Calculated properties

## TaPtSe₂Te₂ (Pm, No. 6)
LDA results
density of states N(E) averaged over approximately E_F ± 0.2 eV: 0.589 states/eV per atom